compound  case  functional  N_gauche in the tails [per cell]  mean molecule–substrate bond count [per molecule]  avg. bond length, adsorbate O to substrate Cu [Å]
pristine (111) facet of Cu  ordered monolayer of the phosphonic acid C18H39O3P (R-PO(OH)2 → RPO3H* + ½ H2, R = octadecyl), 5.21 molecules per nm², 2 per cell  rev-vdW-DF2  0  2.5  2.08